DFT results

compound; space group; case; theory; remark; result; experimental value
BiCoTeO6; P-31c; -; r2SCAN; -; "position of the strongest Raman peak above 50 cm⁻¹ 700 cm^-1; absolute Raman efficiency of the dominant line at wavenumbers greater than 50 cm⁻¹ 1176.6 10⁻⁹ per cm and steradian; combined scattering efficiency of all Raman peaks above 50 cm⁻¹ (longitudinal optical phonons omitted) 2112.8 10⁻⁹ per cm and steradian; area of the most intense Raman band as a percentage of the total spectral area 56 %; ω_max(Γ) without LO-TO splitting 711 cm^-1"; -
InGaSe3; P61; -; an independent-particle absorption spectrum (r2SCAN+rVV10, shifted to HSE06's gap); -; "calculated absorption onset relative to the band gap 0.11 eV; Δn(589 nm) 0.082; refractive index at a wavelength of 589 nm 2.88"; -
zirconium oxide sulfide; P2_13; -; r2SCAN, from the elastic constants; -; "vL (polycrystal) 6.69 km/s; shear-wave speed in the polycrystal 3.44 km/s; Debye temperature θD calculated from elastic constants 459 K"; -
lutetium orthoaluminate; Pnma; -; HSE06; -; "a-axis lattice thermal conductivity at 300 K (BTE, HSE06) 9.78 W/(m·K); κ_lat along the b axis at 300 K from the phonon Boltzmann equation in HSE06 11.00 W/(m·K); κL,c (300 K, BTE, HSE06) 11.00 W/(m·K); Λ50 at 300 K (phonon BTE, HSE06) 81.3 nm; average lattice thermal conductivity without isotope scattering at 300 K from the Boltzmann transport equation using HSE06 10.62 W/(m·K); 4-phonon scattering normalised by total scattering for heat-transporting modes at 300 K (phonon Boltzmann equation, HSE06 hybrid DFT) 6.3 %"; thermal conductivity = 11 W/(m K) (perovskite, 298 K, undoped, average of literature values), thermal conductivity = 11 W/(m K) (perovskite, single crystal, 298 K, undoped, approximate average of literature data)
chalcopyrite CuAlSe2; I-42d; -; B3LYP, of the electrons alone, at long wavelengths; -; "Δn 0.012; optical index n 2.485"; refractive index = 2.6 (chalcopyrite)
KAgHfTe3; P2_1/m; -; HSE06; -; calculated bandgap energy 0.8 eV; -
AgCuAl2Te4; I-4; -; r2SCAN; -; cell volume per atom 29 Å3/atom; -
CuAu-type copper indium disulfide; -; -; AMSET without the carriers' screening of phonons (r2SCAN's bands fitted to HSE06's, with spin-orbit coupling); -; "ratio of POP to total scattering rate for electrons in the pristine crystal at T = 600 K 94 %; n-type power factor anisotropy at 600 K (AMSET, best-axis peak over worst-axis value at the same doping) 1.0; AMSET-calculated best-axis power factor (PF) at 600 K, maximized over electron concentration 7.0 μW/(cm K²); n-type electrical conductivity from AMSET at a carrier density of 10¹⁹ cm⁻³ and T = 600 K 232 S/cm; electron drift mobility μ computed using AMSET at a carrier density of 10¹⁹ cm⁻³ and 600 K 145 cm²/Vs"; -
W5N6; P6_3/mcm; -; r2SCAN+rVV10; "without scattering by electrons; metallic, and in good metals electrons carry most of the heat; the lattice part leaves out scattering by electrons, so may be too high"; "κph,a (300 K, r2SCAN BTE) 62.01 W/(m·K); κL along b at 300 K (r2SCAN, phonon BTE) 62.01 W/(m·K); κL along c at 300 K (r2SCAN-BTE) 46.93 W/(m·K); mean κ_lat at 300 K with no phonon–isotope scattering (r2SCAN phonon BTE) 72.67 W/(m·K); κL along the highest-κ direction at 300 K (r2SCAN, BTE) 62.01 W/(m·K)"; -
LaIrCu; Pnma; (112) face; r2SCAN; perhaps lowered by a distortion; surface energy per unit area 1.1 J/m²; -
CuGeON; Pmc2_1; -; r2SCAN; -; compression modulus 79 GPa; -
corundum-type Ti2O3; R-3c; -; r2SCAN; -; "mass density 4.63 g/cm³; signed distance to the hull of all other phases (positive above) -21 meV per atom; cohesive energy of the solid 6.74 eV atom⁻¹; DOS at the Fermi level 0.21 per eV per atom"; density = 4486 kg/m³ (corundum, calculated density), cohesive energy = 6.641 eV per atom (heats of formation)
Sc3VO6; R-3; -; r2SCAN; without LO-TO splitting; highest optical phonon frequency at Γ 693 cm^-1; -
Ce3IrI3; I4132; -; r2SCAN; -; cell volume per atom 36 Å3/atom; -
yttrium dialuminide; Fd-3m; (100) face; r2SCAN; -; WF 3.2 eV; -
MnScO3; P2_1/c; -; Boltzmann equation in r2SCAN; -; "off-diagonal share of κ_lat at 300 K with the r2SCAN meta-GGA 26.87 %; average frequency-normalised phonon broadening at 300 K at the r2SCAN level 3.5 %"; -
Bi3PTe2; C2/c; -; r2SCAN+rVV10; -; "mass density 8.39 g/cm³; signed distance to the hull of all other phases (positive above) 165 meV per atom; cohesive energy of the solid 2.69 eV atom⁻¹; DOS at the Fermi level 0.46 per eV per atom"; -
V2SiO4; Fd-3m; -; Meep, on r2SCAN+U with the gap of HSE06; -; "extinction ratio of the wire-grid polariser at a wavelength of 248 nm 10.3 dB; transmittance of the wire-grid polariser at a wavelength of 248 nm 66 %"; -
Li2CaSiS4; I-42m; (101) face; r2SCAN; -; surface energy per unit area 0.5 J/m²; -
Cu2Ga2Se3S; C2; -; AMSET without the carriers' screening of phonons (r2SCAN's bands fitted to HSE06's, with spin-orbit coupling); -; "p-type carrier mobility at 600 K computed with AMSET 34 cm²/Vs; peak thermoelectric power factor (PF) for holes calculated with AMSET at 600 K 26.0 μW/(cm K²); Seebeck coefficient calculated with AMSET at 600 K and a hole concentration of 10¹⁹ cm⁻³ 414 uV/K; maximum p-type thermoelectric figure of merit at 600 K (assumed κL) 0.76; μh (AMSET, 600 K, second-best axis) 28 cm²/Vs; hole POP scattering rate at 600 K (undoped crystal) 68.7 per ps"; -
NiPt3O6; Pbam; -; r2SCAN+U; -; "rigidity modulus 77 GPa; E 208 GPa"; -
Y3GaO6; Cmc2_1; -; G0W0 from r2SCAN; -; calculated difference between the direct and fundamental G0W0 band gaps without excitonic effects 0.16 eV; -
Ca3BN3; P4/mmm; -; AMSET without the carriers' screening of phonons (r2SCAN's bands fitted to HSE06's, with spin-orbit coupling); -; "fraction of hole scattering due to polar phonons in the pure crystal at 900 K 97 %; best-to-worst-axis S²σ ratio at 900 K from AMSET, at the hole concentration that maximises the best-axis S²σ 1000; AMSET best-axis power factor S²σ at optimal hole doping at 900 K 8.3 μW/(cm K²); AMSET electrical conductivity at 900 K for a hole concentration of 10¹⁹ cm⁻³ 5 S/cm; μh (p = 10¹⁹ cm⁻³, 900 K, AMSET) 3 cm²/Vs"; -
Cd2Zn2TeSe3; C2; -; r2SCAN+rVV10; -; "mass density 5.62 g/cm³; signed distance to the hull of all other phases (positive above) 25 meV per atom; cohesive energy of the solid 2.78 eV atom⁻¹"; -
Mn(BF4)F; C2/c; -; r2SCAN+U; -; ΔEf -3.0 eV atom⁻¹; -
NaFe2Si2; I4/mmm; -; Meep, on r2SCAN; -; "extinction ratio of the wire-grid polariser at a wavelength of 193 nm 15.4 dB; transmittance of the wire-grid polariser at a wavelength of 193 nm 26 %"; -
NbWB3; Cmcm; -; r2SCAN; -; ΔEf -0.6 eV atom⁻¹; -
NbMo7; Fm-3m; (211) face; r2SCAN; perhaps lowered by a distortion; surface energy per unit area 2.0 J/m²; -
NaZn2GaTe4; I-42m; -; r2SCAN; -; magnetic moment 0.0 μB/atom; -
ThCr2Si2C; P4/mmm; -; PBEsol; the magnetic order is undecided; magnetic moment 0.0 μB/atom; -
AlTi3N4; Pm-3m; -; G0W0 from r2SCAN; -; "G0W0 quasiparticle lifetime of electrons 2 eV above the Fermi level 2.1 fs; λ_IMFP of electrons at an energy of 2 eV (G0W0) 0.5 nm; λ_IMFP of electrons at an energy of 5 eV (G0W0) 0.4 nm; hot-hole lifetime at 2 eV (G0W0) 3.8 fs; hole IMFP at 2 eV (G0W0) 2.6 nm"; -
CdAlSbSe; R3m; -; HSE06+D3; -; cell volume per atom 28 Å3/atom; -